When Ga on Si's site next to interstitial Li in alpha-quartz SiO2 (P3221) (charge -1, spin 1/2, about C1 symmetry, nucleus: Si with 4 O at 1.58 to 1.64 Å, 3.39 Å from the atom with the most spin) is calculated with HSE06 hybrid DFT (remark: this charge is never the stable one; the isotropic part lacks core polarization), the principal ²⁹Si hyperfine value (smallest in size) is -14.1 MHz, the principal ²⁹Si hyperfine value (middle in size) is -14.2 MHz and the principal ²⁹Si hyperfine value (largest in size) is -15.8 MHz.

We ran HSE06 hybrid DFT on Cd<sub>Si</sub> in 4H-silicon carbide (4H polytype, charge -1, spin 1/2, on the hexagonal site of Si, about C1 symmetry, nucleus: Si with 4 C at 1.85 to 1.89 Å, 1.85 Å from the atom with the most spin) (remark: the isotropic part lacks core polarization) and found that its principal ²⁹Si hyperfine value (smallest in size) is 26.8 MHz, its principal ²⁹Si hyperfine value (middle in size) is 29.4 MHz and its principal ²⁹Si hyperfine value (largest in size) is 30.5 MHz.

We ran HSE06 hybrid DFT on interstitial Co in diamond cubic Si (Fd-3m) (charge 0, spin 1/2, about D3d symmetry, nucleus: Si with 4 Si at 2.36 to 2.37 Å, 3.52 Å from the atom with the most spin, mean of 2 alike) (remark: not HSE06's ground state; the isotropic part lacks core polarization) and found that its principal ²⁹Si hyperfine value (smallest in size) is -8.39 MHz, its principal ²⁹Si hyperfine value (middle in size) is -8.39 MHz and its principal ²⁹Si hyperfine value (largest in size) is -9.61 MHz.